{"formula": "SnTa8(110) surface", "sg": "I4/mmm, #139", "case": "t_film = 6.9 Å", "xc": "HSE06", "calculated bandgap [eV]": 0.00}
{"formula": "Cd2Gd", "sg": "P6/mmm, #191", "xc": "HSE06", "calculated bandgap [eV]": 0.00}